Calculated properties

formula & symmetry & system & method & remark & result \\
\hline
Cu3SbSe4 & I-42m & Re substituting for Sb, 1 in 4 & r²SCAN+D3(BJ)-ATM & - & density of states within about 0.4 eV of the Fermi level 0.333 states/eV per atom \\
tetragonal Ta$_{19}$VMo$_{12}$ & No. 107 & - & optB88-vdW & - & density of states within about 0.4 eV of the Fermi level 0.890 states/eV per atom \\
rhombohedral Ti$_{3}$AlC & No. 166 & bismuth substituting for titanium (Bi$_{\mathrm{Ti}}$), substituted fraction x = 1/21 & DFT (r2SCAN) & - & density of states within about 0.4 eV of the Fermi level 0.729 states/eV per atom \\
Ti4Al5 & I4/mmm & neutral Al vacancy (next to 6 Al and 6 Ti), 27-atom cell & DFT (r2SCAN) & - & density of states within about 0.4 eV of the Fermi level 0.738 states/eV per atom \\
orthorhombic Y$_{2}$PdCu$_{3}$Ga$_{4}$ & No. 21 & silicon substituting for gallium (Si$_{\mathrm{Ga}}$) (site 3 of 3), substituted fraction x = 1/12 & DFT (r2SCAN) & - & density of states within about 0.4 eV of the Fermi level 0.450 states/eV per atom \\
rhombohedral Sr$_{2}$CuSi & No. 160 & neutral hydrogen in an interstitial position (H$_{\mathrm{i}}$), 28-atom simulation cell & r²SCAN+SOC & - & density of states within about 0.4 eV of the Fermi level 0.550 states/eV per atom \\
tetragonal Sc$_{4}$SiS$_{3}$ & No. 139 & - & DFT (LDA) & - & density of states within about 0.4 eV of the Fermi level 0.382 states/eV per atom \\
monoclinic Hf$_{2}$Se$_{3}$ & No. 9 & sulfur substituting for selenium (S$_{\mathrm{Se}}$) (site 3 of 6), substituted fraction x = 1/24 & DFT (PBEsol) & - & density of states within about 0.4 eV of the Fermi level 0.413 states/eV per atom \\
Y2Pd4ZnSi3 & P-4m2 & - & r²SCAN+SOC & - & density of states within about 0.4 eV of the Fermi level 0.486 states/eV per atom \\
CrMo2CN2 & P-6m2 & P substituting for N, 1 in 8 & DFT (r2SCAN) & - & density of states within about 0.4 eV of the Fermi level 0.377 states/eV per atom; spin polarisation near the Fermi level 32.67 %; net spin moment of the cell 6.674 μB; largest spin moment on one atom 2.222 μB \\
Ti2MoS6 & - & sheet & LDA (VWN) & doubtful: the average over energy may be far from the value at the Fermi level itself, and can even change the other way & density of states within about 0.4 eV of the Fermi level 0.630 states/eV per atom \\
tetragonal Zr$_{4}$PdAg & No. 123 & neutral palladium antisite on the silver site (Pd$_{\mathrm{Ag}}$), 24-atom simulation cell & r²SCAN+SOC & - & density of states within about 0.4 eV of the Fermi level 0.617 states/eV per atom \\
SrCaBi6 & P4/mmm & Cd substituting for Bi (next to 8 Bi and 4 Sr), 1 in 24 & TASK & doubtful & density of states within about 0.4 eV of the Fermi level 0.463 states/eV per atom \\
orthorhombic Ti$_{5}$Nb$_{5}$Si$_{6}$ & No. 38 & manganese substituting for niobium (Mn$_{\mathrm{Nb}}$) (next to 6 Nb, 5 Si and 4 Ti), substituted fraction x = 1/10 & DFT (PBEsol) & - & density of states within about 0.4 eV of the Fermi level 0.817 states/eV per atom; spin polarisation near the Fermi level -5.09 %; net spin moment of the cell 2.797 μB; largest spin moment on one atom 2.552 μB \\
monoclinic Hf$_{2}$TiSnS$_{4}$Se$_{4}$ & No. 12 & - & SOGGA & - & density of states within about 0.4 eV of the Fermi level 0.209 states/eV per atom \\
AgCu4In & F-43m & neutral Cu vacancy, 24-atom cell & hybrid DFT (HSE06) & - & density of states within about 0.4 eV of the Fermi level 0.272 states/eV per atom \\